Calculated properties

[r²SCAN+rVV10] wurtzite ZnO(10-10) fluorinated to 11.9 F/nm², C atom (in C5HF6O2; bonded to O and 2 C; one of 2 alike) of reacted hexafluoroacetylacetone (enol) (split into C5HF6O2 (on Zn) and H (on O)), coverage 0.75 per nm² (remark: the surface is metastable, as it has a lower form; other products may be lower): bond length d(C-O) = 1.26 Å, d_min(C–C) = 1.40 Å, C-C bond length (max) = 1.54 Å, height above the topmost non-hydrogen atom of the adsorbate-free surface = 0.8 Å
[r²SCAN+rVV10] clean W(110) surface, C atom (in CO; bonded to O, and to 3 W of the surface) of the adsorbed product of the step Ni(CO)4 → Ni(CO)3* + CO*, coverage 0.88 per nm² (remark: the product may have lower forms): bond length d(C-O) = 1.25 Å, smallest r(C–W) to a substrate atom = 1.99 Å, distance from C to the farthest surface W atom bonded to it = 2.56 Å, height above the topmost non-hydrogen atom of the adsorbate-free surface = 1.5 Å